alpha-AlF3 (R-3c, rhombohedral), Se-on-F substitution | HSE06 hybrid DFT | nearest-neighbour Se–F distance, charge state +1 2.08 angstrom | Se off-site displacement, q = +1 1.04 angstrom | nearest-neighbour Se–Al distance, charge state 0 2.30 angstrom | Se off-site displacement, q = 0 0.84 angstrom | nearest-neighbour Se–Al distance, charge state -1 2.24 angstrom | Se off-site displacement, q = -1 0.86 angstrom